First-principles data

compound & symmetry & system & theory & remark & result \\
\hline
PbHg3S2Se2 & Fmm2 & - & HSE06 & - & volume 29.9 Å³/atom \\
Pt3Ge & I4/mcm & at 3 GPa & MACE-MPA-0 (machine-learned potential) & - & volume 15.3 Å³/atom \\
Cs4HfO4 & C2/m & - & N12 & doubtful & hole mass (harmonic mean over directions) 4.995 m_e \\
LiCoAs2O7 & C2 & - & r²SCAN & - & largest spin moment on one atom 3.090 μB \\
Ag9Cu & C2/m & at 8 GPa & r²SCAN & - & volume 15.7 Å³/atom \\
ScCu3O6 & Cmmm & -0.5% uniaxial strain along [010] & PBEsol+DMFT & - & calculated band gap 0.00 eV \\
NaMg2InSe4 & Ama2 & - & r²SCAN & doubtful & hole mass (harmonic mean over directions) 1.115 m_e \\
fluorite-type PtSn2 & Fm-3m & -0.75% biaxial strain in the (111) plane & HSE06 & - & calculated band gap 0.00 eV \\
AsRhF6 & R-3 & - & LDA & doubtful: it includes the strain energy of another functional's geometry & formation energy -1.86 eV/atom \\
AuSe2Br6 & P-1 & at 1 GPa & MS-B86bl & - & density of states within about 0.2 eV of the Fermi level 0.314 states/eV per atom \\
L12-ordered AgCu3 & - & - & r²SCAN+SOC & doubtful: the k-mesh, or the interpolation on it, may be too coarse & density of states within about 0.2 eV of the Fermi level 0.328 states/eV per atom; mean Fermi velocity 9.229 10⁵ m/s \\
Ti2FeAuCo2Al2 & P-4m2 & - & r²SCAN & - & magnetic moment 0.00 μB/atom \\
triclinic CaGe2O5 & - & +2% biaxial strain in the (010) plane & rigid-ion Morse (force field) & doubtful & energy relative to the unstrained cell 8.324 meV/atom; mean in-plane stress, positive in tension 5.486 GPa \\
CoCu4Al5 & C2/m & - & LDA & - & density of states within about 0.2 eV of the Fermi level 0.332 states/eV per atom \\
MgInMnCl6 & P312 & - & vdW-DF2 & - & density of states within about 0.2 eV of the Fermi level 0.237 states/eV per atom; spin polarisation near the Fermi level -20.58 %; largest spin moment on one atom 4.346 μB \\
CuMo7 & P4/mmm & - & PET-MAD-S 1.6 (machine-learned potential) & - & formation energy 0.14 eV/atom \\